DFT results

tetragonal Cs₂PdI₂Br₄ (I4/mmm), compare: structure by LDA against the same structure => ΔE (LDA) relative to the lower-lying structure reported for this attempt -1 meV/atom